MoCo4Al5 (space group P4/mmm) by hybrid DFT (HSE06) (remark: without LO-TO splitting) -> highest zone-center phonon frequency 449 cm-1